First-principles data

rutile SnO$_2$ (P4$_2$/mnm, no. 136), Ti$_{\mathrm{Sn}}$ center, charge +1, spin 1/2, about C2v symmetry, nucleus: Sn with 6 O at 2.02 to 2.20 Å, 2.2 Å from the atom with the most spin, mean of 2 alike; PBEsol on HSE06 geometries (remark: the isotropic part lacks core polarization); ¹¹⁹Sn isotropic hyperfine parameter: 137 MHz; axial hyperfine parameter b(¹¹⁹Sn) in A∥ = a + 2b: 3.72 MHz